When a vacant silicon site (VSi) in 4H-CSi (4H polytype, charge -3, spin 1/2, on the quasi-cubic site of Si, about Cs symmetry) is calculated with DFT-HSE06, the net unpaired spin on all carbon atoms combined is 0.96 electrons and the net unpaired spin on all silicon atoms combined is 0.04 electrons.